monoclinic Rb₂TaF₂Br₄ [No. 12] by r2SCAN -> shortest interatomic distance 1.911 Å
monoclinic Ga₄Se₃Te₃ [No. 8] by HSE06 -> shortest interatomic distance 2.351 Å
monoclinic Au₃Cu₇ [No. 12] by r2SCAN -> shortest interatomic distance 2.602 Å
monoclinic BaNi₃P₂ [No. 12] by r2SCAN -> shortest interatomic distance 2.175 Å
monoclinic In₃Al₂P₄As [No. 5] by r2SCAN -> shortest interatomic distance 2.363 Å
Mg2PtAg3O6 [C2/m] by r2SCAN -> shortest interatomic distance 2.002 Å
TiTaO4 [P21/c] by r2SCAN -> shortest interatomic distance 1.974 Å
monoclinic Au₂Ag₈Zn [No. 12] by r2SCAN -> shortest interatomic distance 2.838 Å
VGe2O6 [C2/c] by PBEsol -> shortest interatomic distance 1.744 Å
monoclinic potassium tetrachloridoferrate(III) [No. 14] by HSE06 -> shortest interatomic distance 2.202 Å
KAuCl2 [C2/m] by PBEsol -> shortest interatomic distance 2.251 Å
monoclinic MnFe₃Co [No. 8] by PBEsol -> shortest interatomic distance 2.406 Å
monoclinic Sc₄AsTe₄ [No. 12] by r2SCAN -> shortest interatomic distance 2.752 Å
monoclinic Au₄Ag₃Sn₂ [No. 12] by r2SCAN -> shortest interatomic distance 2.859 Å
monoclinic Pd₂Au₅Ag₂ [No. 12] by r2SCAN -> shortest interatomic distance 2.810 Å
K2SbBr5 [C2] by PBEsol -> shortest interatomic distance 2.633 Å
monoclinic Ni₂AlP [No. 14] by r2SCAN -> shortest interatomic distance 2.216 Å
monoclinic Sr₂CoReO₆ [No. 14] by r2SCAN (remark: not the ground state) -> shortest interatomic distance 1.905 Å
monoclinic Ca₂La₃Ir₂ [No. 12] by r2SCAN -> shortest interatomic distance 2.889 Å
monoclinic Sc₃AsTe [No. 11] by r2SCAN -> shortest interatomic distance 2.686 Å
monoclinic Ti₃VC₂N₂ [No. 12] by r2SCAN -> shortest interatomic distance 2.084 Å
MgMnBi2S4Br2 [C2/m] by HSE06 (remark: not the ground state) -> shortest interatomic distance 2.542 Å
monoclinic scandium dioxide [No. 12] by HSE06 -> shortest interatomic distance 1.424 Å
monoclinic W₄Mo₃ [No. 12] by r2SCAN -> shortest interatomic distance 2.733 Å
monoclinic PrRuSi₂ [No. 11] by PBEsol -> shortest interatomic distance 2.337 Å
monoclinic La₂YScO₆ [No. 14] by r2SCAN -> shortest interatomic distance 2.109 Å
monoclinic LaBiO₂Se [No. 11] by HSE06 -> shortest interatomic distance 2.260 Å
monoclinic RbCrCl₃ [No. 15] by HSE06 (remark: not the ground state) -> shortest interatomic distance 2.380 Å
monoclinic Li₄SeO₅ [No. 15] by HSE06 -> shortest interatomic distance 1.704 Å
LaInO3 [P21/m] by HSE06 -> shortest interatomic distance 2.053 Å
monoclinic Si₂GeN₄ [No. 11] by r2SCAN -> shortest interatomic distance 1.727 Å
double perovskite Ca₂FeOsO₆ by r2SCAN -> shortest interatomic distance 1.964 Å